{"formula": "c-Si", "case": "N-Sn pair (N(Si)–Sn(Si)), overall spin moment 0 μB when the defect charge is +1, 1 μB when it is 0", "xc": "r²SCAN", "remark": "such values missed their lab check", "reorganisation energy λ for q = +1, starting at the q = 0 equilibrium geometry [eV]": 0.28, "Huang–Rhys factor S for relaxation in charge state +1 from the geometry of charge state 0": 10, "effective vibrational energy ħΩ of the charge +1 state along the +1/0 configuration coordinate [meV]": 27, "reorganisation energy λ for q = 0, starting at the q = +1 equilibrium geometry [eV]": 0.07, "Huang–Rhys factor S for relaxation in charge state 0 from the geometry of charge state +1": 4.4, "effective vibrational energy ħΩ of the charge 0 state along the +1/0 configuration coordinate [meV]": 16}
{"formula": "monoclinic HfO₂", "sg": "P2₁/c", "case": "Si-W pair (Si(Hf)–W(Hf)), spin-polarized, total moment 2 μB at charge state 0 and 1 μB at charge state -1, not the lowest-energy structure but a metastable one at charge state -1", "xc": "DD-r²SCAN", "remark": "such values missed their lab check", "reorganisation energy λ for q = 0, starting at the q = -1 equilibrium geometry [eV]": 1.11, "Huang–Rhys factor S for relaxation in charge state 0 from the geometry of charge state -1": 39, "effective vibrational energy ħΩ of the charge 0 state along the 0/-1 configuration coordinate [meV]": 23, "reorganisation energy λ for q = -1, starting at the q = 0 equilibrium geometry [eV]": 0.86, "Huang–Rhys factor S for relaxation in charge state -1 from the geometry of charge state 0": 31, "effective vibrational energy ħΩ of the charge -1 state along the 0/-1 configuration coordinate [meV]": 21}
{"formula": "4H-SiC", "case": "N-N pair (N(C)–Nᵢ), quasi-cubic (k) C site, total magnetic moment 1 μB for q = +1 and 0 μB for q = 0, metastable configuration for q = 0", "xc": "DD-r²SCAN", "remark": "it has rearranged away from the named sites; such values missed their lab check", "reorganisation energy λ for q = +1, starting at the q = 0 equilibrium geometry [eV]": 1.26, "Huang–Rhys factor S for relaxation in charge state +1 from the geometry of charge state 0": 24, "effective vibrational energy ħΩ of the charge +1 state along the +1/0 configuration coordinate [meV]": 50, "reorganisation energy λ for q = 0, starting at the q = +1 equilibrium geometry [eV]": 1.02, "Huang–Rhys factor S for relaxation in charge state 0 from the geometry of charge state +1": 17, "effective vibrational energy ħΩ of the charge 0 state along the +1/0 configuration coordinate [meV]": 57}